Q: What does WC give for CsLiZrF6 (P312)?
A: The orientationally averaged effective hole mass (harmonic average) is 2.683 mₑ.

Q: What does vdW-DF2 give for Mg6ZrO8 (Fm-3m) (remark: doubtful)?
A: The orientationally averaged effective hole mass (harmonic average) is 2.148 mₑ.

Q: What does r2SCAN+rVV10 give for SnZn4Se5 (I-4m2)?
A: The orientationally averaged effective hole mass (harmonic average) is 0.798 mₑ.

Q: What does GGA-PBEsol give for Sr2CaTe3 (P-3m1)?
A: The orientationally averaged effective hole mass (harmonic average) is 0.317 mₑ, the G_Hill is 22.74 GPa, the E_VRH is 56.67 GPa, the c11 is 65.53 GPa and the c12 is 19.27 GPa.

Q: What does r²SCAN give for Ag2SnCdCl6 (R3)?
A: The orientationally averaged effective hole mass (harmonic average) is 1.502 mₑ.

Q: What does r²SCAN give for Al2Ga2SiO8 (C2/m)?
A: The orientationally averaged effective hole mass (harmonic average) is 3.509 mₑ, the highest Γ-point phonon frequency of the simulation cell is 890.6 cm-1 and the mixing enthalpy with respect to C2/m Al4SiO8 and C2/m Ga4SiO8 is -8.952 meV/atom.

Q: What does GGA-PBEsol give for Na2CaPbBr6 (R3) (remark: doubtful)?
A: The orientationally averaged effective hole mass (harmonic average) is 2.105 mₑ.

Task: estimate the HISS result for Al2Ga2P2AsSb (Pmm2) (remark: doubtful).
Answer: orientationally averaged effective hole mass (harmonic average) 0.331 mₑ

Task: estimate the MGGAC result for CsHSe (Ama2).
Answer: orientationally averaged effective hole mass (harmonic average) 1.314 mₑ

Q: What does GGA-PBEsol give for Ca2SiF8 (C2/m) (remark: doubtful)?
A: The orientationally averaged effective hole mass (harmonic average) is 3.230 mₑ.

Q: What does GGA-PBEsol give for Ba2HgS2Br2 (C2/m) (remark: doubtful)?
A: The orientationally averaged effective hole mass (harmonic average) is 1.574 mₑ.

Q: What does MVS give for LuNa2GaS4 (I-4)?
A: The orientationally averaged effective hole mass (harmonic average) is 3.567 mₑ.